| Crystal | System | Functional | Remark | Fermi contact term a_iso for ⁶⁷Zn [MHz] | Smallest-magnitude ⁶⁷Zn A-tensor principal component [MHz] | Principal ⁶⁷Zn HFCC (middle in magnitude) [MHz] | Principal ⁶⁷Zn hyperfine coupling constant of largest magnitude [MHz] |
|---|---|---|---|---|---|---|---|
| amorphous InGaZnO4 (cooled at 270 K/ps) | Zn atom (neighbours O at 1.92, 1.97 and 1.98 Å; nearest metal Zn at 2.82 Å; 2.09 Å from the defect) at an O vacancy (charge +1; the missing O was bonded to 1 In, 1 Ga and 2 Zn; nearest metals Ga at 1.6 Å, Zn at 2.1 Å, In at 2.3 Å, Zn at 2.7 Å and Ga at 3.4 Å) | HSE06 on r²SCAN geometries | not checked against measurements; a learned potential made the glass; the structure isn't a minimum in HSE06; the isotropic part lacks core polarization; this form is never the stable one in HSE06 | 106 | 98.0 | 99.0 | 120 |